Simulation summary

crystal  space group  system  theory  remark  result
FeZrF6  Fm-3m  neutral Fe vacancy, 32-atom cell  r2SCAN+rVV10  -  spin polarisation near the Fermi level -100 %; net spin moment of the cell 14 μB; largest spin moment on one atom 4.032 μB
(010) orthorhombic CdHg$_{2}$STe$_{2}$ surface  Cmc2$_{1}$  7.7 Å thick  LDA  -  ionization potential 5.4 eV
Al$_{2}$S$_{3}$  -  Sn$_\text{Al}$ (6-fold site) in a sheet, 1/8 substitution  r2SCAN  doubtful  work function 5.0 eV
Nb$_{2}$GaC MAX phase  P6$_{3}$/mmc  N$_\text{C}$, 1/8 substitution  r2SCAN+D3(BJ)  -  substitution energy -0.8 eV
tetragonal La$_{2}$Pt$_{3}$Zn$_{4}$In  P-4m2  -  PBEsol  -  density of states within about 0.4 eV of the Fermi level 0.544 states/eV per atom
trigonal Pd$_{2}$AuAgSn$_{4}$  P-3m1  -  SevenNet-l3i5 (machine-learned potential)  -  elastic constant C44 20.99 GPa; Poisson's ratio (Hill average) 0.416; longitudinal speed of sound in a polycrystal 3.166 km/s; transverse speed of sound in a polycrystal 1.200 km/s; elastic Debye temperature 144.1 K
tetragonal In$_{4}$GaAs$_{5}$  I-4  Va$_\text{As}^{0}$ (next to 4 In), pure-element reservoirs, 40-atom supercell  HSE06  doubtful: it includes the strain energy of another functional's geometry  defect formation energy 3.1 eV
(100) tetragonal W$_{3}$Mo surface  I4/mmm  8.9 Å thick  HSE12s  -  work function 4.9 eV